HSE06 on r²SCAN geometries gives a Zn atom (bonded to 4 O; 3.15 Å from the defect) at an O vacancy (charge +2; the missing O was bonded to 2 In and 2 Zn; nearest metals In at 2.4 Å, Zn at 2.4 Å, In at 2.4 Å, Zn at 2.5 Å and Zn at 3.2 Å) in amorphous InGaZnO4 (cooled at 270 K/ps) (remark: such values missed their lab check; a learned potential made the glass) a ⁶⁷Zn C_Q of 13.8 MHz.

DFT (r2SCAN) predicts that a Zn atom (bonded to 4 O; 2.62 Å from the defect) at interstitial H (charge +1; as a hydroxyl; nearest metals Zn at 2.5 Å, Zn at 2.5 Å, Zn at 2.6 Å, Zn at 2.6 Å and Zn at 2.6 Å) in amorphous In-Zn oxide (In:Zn = 1:3) (remark: such values missed their lab check; a learned potential made the glass; includes a lasting rearrangement of the glass) has a ⁶⁷Zn C_Q of 27.9 MHz and an EFG asymmetry parameter η of 0.27.

LAK on r²SCAN geometries gives a Zn atom (bonded to 4 O; 2.42 Å from the defect) at interstitial H (charge +1; as a hydroxyl; nearest metals Zn at 2.2 Å, Ga at 2.4 Å, Zn at 2.4 Å, In at 2.6 Å and In at 2.8 Å) in amorphous In-Ga-Zn oxide (In:Ga:Zn = 2:1:1) (remark: such values missed their lab check; a learned potential made the glass; the sign means little, as η is near 1) a ⁶⁷Zn C_Q of -13.9 MHz.

DFT (r2SCAN) gives a Zn atom (with a share of the trapped electrons; neighbours O at 1.94, 2.07 and 2.08 Å; nearest metal In at 2.78 Å; 2.22 Å from the defect) at an O vacancy holding one H (charge -1; as H on metal; the missing O was bonded to 2 In and 2 Zn; nearest metals In at 2.1 Å, Zn at 2.2 Å, Zn at 2.3 Å, In at 2.4 Å and In at 2.8 Å) in In-Ga-Zn oxide (amorphous, 4:2:3 metal atomic ratio) (remark: such values missed their lab check; a learned potential made the glass; it may ionize in a larger cell; metals trap two of the electrons, and in HSE06 such forms are almost never as stable as charge +1) a ⁶⁷Zn C_Q of 12.9 MHz and an EFG asymmetry parameter η of 0.89.